r²SCAN + SOC run on triclinic ZnTaO3 (P-1), electrons finished: 900 K Seebeck coefficient when doped to 1e+18 carriers per cubic centimeter = -674 uV/K, 900 K Seebeck coefficient when doped to 1e+19 carriers per cubic centimeter = -476 uV/K, 900 K Seebeck coefficient when doped to 1e+20 carriers per cubic centimeter = -285 uV/K, 900 K Seebeck coefficient when doped to 1e+21 carriers per cubic centimeter = -125 uV/K
r²SCAN + SOC run on Mg2HfTiN4 (P2/m), electrons (remark: The undoped crystal's own electrons and holes change the coefficient by 10 μV/K or more up to 10¹⁸ per cm³ at 900 K, and the second set's often at heavier doping and lower temperature too. Those values hang on the gap, and on giving electrons and holes the same relaxation time. r2SCAN usually makes a gap too narrow. HSE06 gives these bands a gap of 1.54 eV) finished: 300 K Seebeck coefficient when doped to 1e+18 carriers per cubic centimeter = -473 uV/K, 300 K Seebeck coefficient when doped to 1e+19 carriers per cubic centimeter = -282 uV/K, 300 K Seebeck coefficient when doped to 1e+20 carriers per cubic centimeter = -128 uV/K, 300 K Seebeck coefficient when doped to 1e+21 carriers per cubic centimeter = -42 uV/K
r²SCAN run on tetragonal ZnCrIrO6 (P42nm) finished: square root of the per-axis mean-square displacement (MSD) of Zn at 0 K = 0.040 Å, square root of the per-axis mean-square displacement (MSD) of Cr at 0 K = 0.037 Å, square root of the per-axis mean-square displacement (MSD) of Ir at 0 K = 0.025 Å, square root of the per-axis mean-square displacement (MSD) of O at 0 K = 0.053 Å
r²SCAN run on Sr3MgGe2O8 (C2/c) finished: low-frequency dielectric constant = 16
r²SCAN run on monoclinic Ba2La(CO3)3F (P21/m) finished: calculated Eg^dir = 4.81 eV
r²SCAN run on trigonal MgZn4Se5 (P3m1) finished: heat of formation = -1.0 eV/atom
PBEsol on HSE06 bands run on CuAu-ordered InGaP2 (P-4m2), electrons finished: phonon cutoff energy = 45 meV
r²SCAN+U run on trigonal CaMgCoF6 (P-31c), at T = 300 K finished: lattice contribution to the thermal conductivity along a within one grain of size 100 nm = 5.0 W/m-K, b-axis lattice thermal conductivity of a single 100 nm grain = 5.0 W/m-K, lattice thermal conductivity along the c axis within a single 100 nm grain = 3.6 W/m-K